r2SCAN+D3(BJ) run on Ga3AlTeSe3 [P3m1, no. 156] finished: hole effective mass (harmonic mean over directions) = 0.379 m₀
DFT-LDA run on ZrFe2In [P4/mmm, no. 123] finished: magnetocrystalline anisotropy energy density (positive for an easy axis) = -0.202 MJ/m³, atomic orbital magnetic moment (most magnetic element) = 0.027 μB, VRH Poisson's ratio = 0.307, longitudinal acoustic velocity (polycrystalline average) = 5.572 km s⁻¹, isotropic aggregate VS = 2.942 km s⁻¹, Debye temperature ΘD from the average sound velocity = 403.0 K
SevenNet-0 (machine-learned potential) run on NaPdTl2F6 [I4/mmm, no. 139] finished: lowest optical phonon frequency at Γ (imaginary shown as negative) = -35.40 cm⁻¹
DFT-LDA run on TaPdTe4 [Cm, no. 8], (100) biaxial strain, ε = -0.5% finished: calculated bandgap = 0.0 eV